## Y₃BiS₆ (space group P2₁)
DD-r2SCANH with spin-orbit coupling results
calculated band gap: 2.3 eV

## Ca₃SnN (space group Pm3̄m)
r2SCAN results
bulk modulus: 58 GPa